First-principles data

1. Cu2O in Pn-3m: HSE06 lowest optical phonon at the zone centre (negative if imaginary) 91.30 cm⁻¹
2. HfSbTi in I4mm, no. 107: r2SCAN+SOC formation energy -0.45 eV per atom
3. Ca2SiZn in Amm2, no. 38: PET-MAD-S 1.6 (machine-learned potential) bulk modulus 44 GPa
4. MgO in R-3m, no. 166: LAK (remark: doubtful: it includes the strain energy of another functional's geometry) energy relative to the rocksalt structure 69.68 meV/atom
5. NaLi2F3 in I4/mmm: HSE06 electron effective mass 0.64 electron masses
6. B1 CdSe, (110)-plane biaxial strain: +2.4%: HSE06 energy relative to the unstrained cell 9.490 meV/atom, mean in-plane stress, positive in tension 2.687 GPa
7. AgAl3In in I4mm, no. 107: PBEsol density 5.225 g/cm³, mean distance to the nearest neighbour 2.683 Å, mean distance from Ag to its 5 nearest neighbours 2.617 Å
8. Ga3InP3Sb in R3m, no. 160, +1% (0001) biaxial strain, out-of-plane dimension fixed: GFN1-xTB (tight binding) (remark: without LO-TO splitting) highest zone-center phonon 346 cm⁻¹
9. LaSbO4 in I41/a: HISS volume 14.1 Å³ per atom
10. Cu5Mg in P-62m, no. 189: LDA volume 11.9 Å³ per atom
11. SrCaAu2Zn in Imm2: AM05 volume 24.1 Å³ per atom
12. SbRh3 in Pm-3m, -2.4% biaxial strain in the (001) plane: PBEsol (remark: without LO-TO splitting) highest zone-center phonon 255 cm⁻¹
13. InGa4PAs4 in R3m, +1.5% biaxial strain in the (0001) plane: HSE06 calculated band gap 0.82 eV
14. InNiScZn in F-43m, no. 216: MACE-MPA-0 (machine-learned potential) longitudinal speed of sound in a polycrystal 4.649 km/s, transverse speed of sound in a polycrystal 2.443 km/s, elastic Debye temperature 318.5 K
15. Sc3CoAl3Ge2 in P-62m, +1% biaxial strain in the (10-10) plane: PBEsol+DMFT largest lasting moment of a d shell in the paramagnet 0.085 μB, largest instantaneous moment of a d shell 1.378 μB, mass enhancement of the quasiparticles 1.070
16. ordered Ba0.5Sr0.5Mg2 in F-43m, no. 216: PET-OMAD-S (machine-learned potential) (remark: without LO-TO splitting) highest zone-center phonon 220 cm⁻¹
17. KSSeY in C2/m, no. 12: PBEsol (remark: doubtful: it relaxed to a cell whose proportions differ from the given one's by over 8%) electron effective mass 0.65 electron masses
18. Ni3PdSi4 in Amm2, no. 38: r2SCAN lattice constant a 3.301 Å, lattice constant b 6.153 Å, lattice constant c 9.511 Å, density 6.789 g/cm³, mean distance to the nearest neighbour 2.336 Å, shortest distance from Si to its first shell of neighbours 2.326 Å
19. Pd3Se5Sn in R3, no. 146: PBEsol density of states within about 0.2 eV of the Fermi level 0.386 states/eV per atom, shear modulus (Hill average) 24.79 GPa, Young's modulus (Hill average) 66.97 GPa, elastic constant C11 109.3 GPa, elastic constant C12 59.82 GPa, elastic constant C13 60.17 GPa
20. LaN2Ti in P4/mmm, no. 123, in the LaMoN2 lattice: HSE06 density of states within about 0.2 eV of the Fermi level 0.220 states/eV per atom, mean Fermi velocity 4.748 10⁵ m/s
21. Sb2YZr in R-3m, no. 166: r2SCAN density 6.479 g/cm³, mean distance to the nearest neighbour 2.978 Å, lattice constant a 4.231 Å, lattice constant c 21.01 Å, mean distance from the Sb site to its 6 nearest neighbours 3.006 Å
22. Cu2InY2 in Immm, no. 71, in the Y2Ir2In lattice: optB86b-vdW density of states within about 0.2 eV of the Fermi level 0.802 states/eV per atom
23. BaCa3Pd in Pm-3m, no. 221: AM05 lowest optical phonon at the zone centre (negative if imaginary) 38.83 cm⁻¹
24. AlBaO6SrTa in F-43m, no. 216: r2SCAN (remark: doubtful: two programs disagree under PBEsol) mean lattice thermal conductivity at 300 K 7.613 W/(m K), mean lattice thermal conductivity at 300 K with a single isotope of each element 7.633 W/(m K)
25. Hf2NbBi in P4/mmm: rVV10 density of states within about 0.2 eV of the Fermi level 0.697 states/eV per atom, mean Fermi velocity 4.317 10⁵ m/s
26. AuLa2Pt in P4/mmm, no. 123: SCAN calculated band gap 0.00 eV
27. BLiMgO3 in P-1, no. 2: r2SCAN (remark: without LO-TO splitting) highest zone-center phonon 1272 cm⁻¹
28. BaCa2O2S2Sr in P3m1, no. 156: MACE-MPA-0 (machine-learned potential) volume 25.2 Å³ per atom
29. InSn2 in Fmmm, no. 69: PBEsol lowest optical phonon at the zone centre (negative if imaginary) 58.02 cm⁻¹
30. Al3As3InSb in P3m1, no. 156: PBEsol transverse speed of sound in a polycrystal 2.677 km/s, elastic Debye temperature 301.3 K
31. MgNaO2Rb in C2/c, no. 15, (001)-plane biaxial strain: +1.5%: evGW0@r2SCAN calculated band gap 5.25 eV
32. orthorhombic PdSi, uniaxially strained by -3.6% along [001]: r2SCAN longest distance from Pd to its first shell of neighbours 2.874 Å, mean transverse strain 1.535 %